[r2SCAN+rVV10] CoRbSe3Zr [P21/m, #11]: effective electron mass in the b direction = 0.31 mₑ, electron mass in a direction 17° away from the perpendicular to the b–c plane = 0.98 mₑ, effective mass of electrons at an angle of 17° to the crystallographic c axis = 3.2 mₑ
[r2SCAN+U] Li4MnO12TiW2 [P1, #1]: m_e* at 14° from b = 0.66 mₑ, effective mass of electrons at an angle of 14° to the crystallographic a axis = 0.90 mₑ, out-of-plane (⊥ ab) electron effective mass m* = 9.0 mₑ
[r2SCAN meta-GGA] O4PbRa2 [I4/mmm, #139]: in-plane (ab) electron effective mass = 0.45 mₑ, electron effective mass along c = 0.34 mₑ
[r2SCAN meta-GGA] InO6Sr2Ta [I4/m, #87]: in-plane (ab) electron effective mass = 0.69 mₑ, electron effective mass along c = 0.73 mₑ